First-principles data

intermetallic Hf7Cu10 in Cmce, (311) surface plane by r²SCAN → specific surface energy 2.16 J m-2
Sc2PdGa8 in P4/mmm, (113) surface by r²SCAN → specific surface energy 0.88 J m-2